Computed values

According to r2SCAN, orthorhombic Fe4 Mn1 Si3 (Cmcm) has a bulk modulus of 177 GPa.
At the RPBE level, the (112̄) monoclinic Ba2 In2 Ni1 Pd2 Pt1 Tl2 surface (Pm) shows an adsorption energy of O by RPBE of -0.20 eV, an adsorption energy of CO by RPBE of -1.41 eV and an adsorption energy of O less that of CO by RPBE of 1.21 eV.
At the r²SCAN+rVV10 level, RbHoCdSe3 (Cmcm) shows a density of 5.70 g/cm³ and an energy above competing phases of 23 meV/atom.
At the r²SCAN+rVV10 level, orthorhombic Li2 Se3 Sn1 (Cmc2₁) shows a formation energy of -0.9 eV/atom.
At the HSE06 level, triclinic O10 Sb3 Ta1 (P1) shows a theoretical least direct gap of 3.43 eV.
At the r2SCAN level, InAlCl4 (P212121) shows a depth of the self-trapped hole's level of 2.41 eV and a hole self-trapping energy of 1.01 eV.
At the r2SCAN level, trigonal Ge2 La6 S14 Sn1 (P3) shows a volume of 24 Å³/atom.
At the r2SCAN level, tetragonal Ni1 O1 Re1 Ti3 V1 (I4₁md) shows a bulk modulus of 207 GPa.
According to r2SCAN, Hf2ZrTi2Os5Ir5Al5 (P4mm) has a shear modulus of 117 GPa and a Young's modulus of 302 GPa.
According to r2SCAN, orthorhombic O3 Sc1 Y1 (Ibca) has a depth of the self-trapped hole's level of 1.74 eV and a hole self-trapping energy of 0.61 eV.
According to r²SCAN+rVV10, orthorhombic As1 B3 P2 (Cmc2₁) has a bulk modulus of 162 GPa.
At the r2SCAN level, trigonal B2 Pd9 (P3̄1m) shows a volume of 14 Å³/atom.